Computed values

formula  space group  case  functional  remark  work function [eV]
PdSi  Pnma, No. 62  suspended 0.61 nm diameter [001]-oriented nanowire, 12 atoms/cell, cell formula Pd6Si6  r2SCAN meta-GGA  this method missed its lab check on elements' work functions  4.84